According to PET-OMAD-S (machine-learned potential), Mg3Hg2SSe4 (R3m) has a bulk modulus K of 49 GPa.

At the PET-OMat-S (machine-learned potential) level, CsSbCl6 (R-3, no. 148) shows a min. optical phonon freq. at Γ (imag. as negative) of 21.16 cm^-1.

According to rVV10, ordered WS0.75Se1.25 (P3m1, no. 156) ((0001) plane strained biaxially by -2.4%) has a min. optical phonon freq. at Γ (imag. as negative) of 15.37 cm^-1.

At the DFT-PBEsol level, Hf2Lu2O7 (C2/m, no. 12) shows a hole effective mass (harmonic mean over directions) of 1.651 m0, an isotropic shear modulus μ (Hill approximation) of 26.85 GPa, an E_VRH of 74.76 GPa, a Hill-averaged Poisson ratio of 0.392 and a speed of sound (longitudinal, polycrystalline) of 4.354 km/s.

According to DFT-PBEsol, ScTaTi2P2 (I4mm) has a bulk modulus K of 165 GPa.

According to DFT-PBEsol, ErFe2Si2 (I4/mmm) (+1% biaxial strain in the (001) plane) has a net spin moment of 0.64 Bohr magnetons per atom.

At the DFT-r2SCAN level, In3Al4P7 (R3m) (+1.2% uniaxial strain along [1-100]) (remark: without LO-TO splitting) shows a highest phonon wavenumber at q = 0 (without LO–TO splitting) of 469 cm^-1.

At the DFT-PBEsol level, Be2CuInS4 (I-42m) shows a mean atomic volume of 17.2 Å^3/atom.

At the DFT-HSE06 level, YPd2Ga (Fm-3m) shows a mean atomic volume of 17.9 Å^3/atom.

According to WC, LiYAl4 (P-3m1) has a calculated band gap E_g of 0.00 eV.

According to B1WC, Ge2BiInTe5 (Cm, no. 8) has a calculated band gap E_g of 0.79 eV.

When In2O3 (bixbyite, Ia-3) is measured, the band gap is 2.9 eV (direct). According to DFT-HSE06, In2O3 (C2/m, no. 12) has a calculated smallest valence-to-conduction band gap at the same k-point of 2.595 eV.

At the DFT-r2SCAN level, Pt5Rh (C2/m, no. 12) (uniaxial strain ∥ [100]: +3.6%, transverse dimensions constant) shows a near-Fermi-level density of states (DOS, window half-width ≈ 0.2 eV) of 1.883 states/eV per atom, a strain energy E_s of 20.16 meV atom⁻¹ and a uniaxial stress (tension positive) of 11.17 GPa.

According to BLYP, AlPdMg5 (P4/mmm, no. 123) (at the lattice parameters of Mg5PdIn) has a near-Fermi-level density of states (DOS, window half-width ≈ 0.2 eV) of 0.361 states/eV per atom.

According to r2SCAN+SOC, ordered PbSe0.5Te0.25S0.25 (Cm, no. 8) (remark: doubtful: it includes the strain energy of another functional's geometry) has a mixing energy relative to Pb2SeTe and Pb2SeS in the C2/m structure of 6.553 meV atom⁻¹.

At the r2SCAN+D4 level, Al4In3P4As3 (R3m, no. 160) (under an applied pressure of 3 GPa) shows a mean atomic volume of 22.6 Å^3/atom.